A neutral Te atom on Ge's site in clean Ge(001)-2x1 with its in-plane lattice constant changed by −3.0% (slab model with a 1.20 nm² lateral cell) was studied in HSE06-D3(BJ)//r2SCAN+rVV10 (remark: r2SCAN+rVV10 missed its lab check; includes a rearrangement of the surface; may include the trapping of the dopant's carrier), where its surface-layer segregation energy, referenced to the ninth layer, negative if favourable equals -3.82 eV and its segregation energy from layer 9 to layer 4 (beneath a dimer row), negative if favorable equals -1.20 eV.